crystal, symmetry, functional, ΔHf [eV atom⁻¹]
YIr2B, P6222, r²SCAN, -0.75
hexagonal CaLa5Sn3, "P63/mcm, #193", r²SCAN, -0.73
monoclinic Y4RuSn, "C2/c, #15", r²SCAN, -0.51
orthorhombic Mg3Zr2In3, "Pmmm, #47", r²SCAN, -0.33
monoclinic Na2BiInSe4, "P2/m, #10", r2SCAN+rVV10, -0.92
tetragonal Cu2AsTe4, "P-42m, #111", r2SCAN+rVV10, 0.04
monoclinic Cs2KVI6, "C2/m, #12", r2SCAN+U+rVV10, -1.27
orthorhombic PtSbSe, "Pmn21, #31", r²SCAN, -0.45
tetragonal ScTi2Ta, "P4/mmm, #123", r²SCAN, 0.10
Eu2MgVO6, C2/m, r²SCAN, -3.08
monoclinic Cs5Bi2Te5, "C2/m, #12", r2SCAN+rVV10, -0.88
monoclinic Rb2U3Po6, "C2/m, #12", r2SCAN+rVV10, -0.88
tetragonal Cs2UI2Br4, "I4/mmm, #139", r2SCAN+U, -1.77
monoclinic Y2Sc3PuS6, "C2/m, #12", r²SCAN, -2.17
tetragonal BaNi2As4, "I4/mmm, #139", r²SCAN, -0.54
Co2ZnAl, P4/mmm, r²SCAN, -0.21